monoclinic HfO2, As_O, O site with 4 Hf ligands, mean bond length 2.20 Å, net spin moment 0 μB when the charge is +5 and 1 μB when it is +4, metastable geometry at charge +5
functional: HISS + one-dimensional multiphonon theory with HSE06 coupling
remark: it has rearranged away from the named sites; one charge is never the lowest (negative U); an unsure charge correction; the host also self-traps holes; the repulsion is overstated; such values missed their lab check badly, and real capture can be far faster
direct nonradiative multiphonon hole capture cross section at T = 300 K, initial charge state +4: 7.4e-24 cm²